First-principles data

Task: estimate the r2SCAN+rVV10 result for RbCu2TaSe4 in Ama2.
Answer: largest Brillouin figure n⁷p²/ρv 1352.7 10⁻⁹ m² s/kg, change of the mean refractive index with pressure 55.94 10⁻³ per GPa and largest acousto-optic figure of merit for longitudinal sound 203.85 10⁻¹⁵ s³/kg

Task: estimate the anisotropic Eliashberg theory in PBEsol result for Zr2PdH2 in I4/mmm, no. 139.
Answer: superconducting temperature by anisotropic Eliashberg theory 2.5 K

Q: What does HSE06 give for Cs2SnF6 in P-3m1?
A: The calculated band gap is 8.1 eV.

Task: estimate the r2SCAN, of the electrons alone, at long wavelengths result for K2SnF6 in P-3m1, no. 164.
Answer: refractive index 1.434 and birefringence 0.012

Q: What does r²SCAN give for double perovskite Ba2YSbO6?
A: The net moment is 0.0 μB per atom.

Task: estimate the r²SCAN result for SmPt2Si2 in P4/nmm, no. 129.
Answer: energy of formation -1.2 eV per atom

Q: What does PBEsol, from the Fermi surface give for Sc2Pt3Si2 in Pbam, no. 55?
A: The mean plasma frequency is 1.75 eV.

Q: What does r2SCAN, of the electrons alone, at long wavelengths give for Ca2SbBr in R-3m?
A: The birefringence is 0.244 and the refractive index is 2.443.